PET-OMat corrected by r2SCAN, by classical dynamics predicts that AgNb2Se4 (Cmcm) (element: Ag, temperature: 600, vacancies: 0) has a log₁₀ D*_Ag (600 K, perfect crystal, value or upper limit) of -4.60 log₁₀ of cm²/s and an Ea for Ag diffusion (perfect lattice, DFT-corrected MLIP-MD) of 0.16 eV.
PET-MAD corrected by r2SCAN, by classical dynamics predicts that Ag2S (Cmcm) (element: Ag, temperature: 600, vacancies: 0) has a log₁₀ D*_Ag (600 K, perfect crystal, value or upper limit) of -4.79 log₁₀ of cm²/s and a log₁₀ σ_Ag (ionic, 600 K, perfect crystal, MD with DFT-corrected potential, value or upper limit) of 0.53 S/cm.
PET-MAD corrected by r2SCAN, by classical dynamics gives cubic pyrochlore AgSbO3 (element: Ag, temperature: 600, vacancies: 0) (remark: an upper limit) a log₁₀ D*_Ag (600 K, perfect crystal, value or upper limit) of -8.09 log₁₀ of cm²/s and a log₁₀ σ_Ag (ionic, 600 K, perfect crystal, MD with DFT-corrected potential, value or upper limit) of -3.44 S/cm.
PET-MAD corrected by r2SCAN, by classical dynamics gives cubic Ag3PO4 (element: Ag, temperature: 600, vacancies: 0) (remark: an upper limit) a log₁₀ D*_Ag (600 K, perfect crystal, value or upper limit) of -8.13 log₁₀ of cm²/s and a log₁₀ σ_Ag (ionic, 600 K, perfect crystal, MD with DFT-corrected potential, value or upper limit) of -2.77 S/cm.
PET-MAD corrected by r2SCAN, by classical dynamics predicts that Ag2SO2 (P213) (element: Ag, temperature: 600, vacancies: 0) (remark: an upper limit) has a log₁₀ D*_Ag (600 K, perfect crystal, value or upper limit) of -5.70 log₁₀ of cm²/s and a log₁₀ σ_Ag (ionic, 600 K, perfect crystal, MD with DFT-corrected potential, value or upper limit) of -0.81 S/cm.
PET-MAD corrected by r2SCAN+rVV10, by classical dynamics gives AgScTe2 (P3m1) (element: Ag, temperature: 600, vacancies: 0) a log₁₀ D*_Ag (600 K, perfect crystal, value or upper limit) of -5.95 log₁₀ of cm²/s, a log₁₀ σ_Ag (ionic, 600 K, perfect crystal, MD with DFT-corrected potential, value or upper limit) of -1.33 S/cm and an Ea for Ag diffusion (perfect lattice, DFT-corrected MLIP-MD) of 0.43 eV.
PET-MAD corrected by r2SCAN, by classical dynamics predicts that Ag5AlS4 (I-4) (element: Ag, temperature: 600, vacancies: 0) has a log₁₀ D*_Ag (600 K, perfect crystal, value or upper limit) of -7.04 log₁₀ of cm²/s and a log₁₀ σ_Ag (ionic, 600 K, perfect crystal, MD with DFT-corrected potential, value or upper limit) of -1.98 S/cm.
PET-MAD corrected by r2SCAN+rVV10, by classical dynamics predicts that AgZnInTe3 (Cm) (remark: an upper limit) has a log₁₀ D*_Ag (600 K, perfect crystal, value or upper limit) of -8.26 log₁₀ of cm²/s and a log₁₀ σ_Ag (ionic, 600 K, perfect crystal, MD with DFT-corrected potential, value or upper limit) of -4.08 S/cm.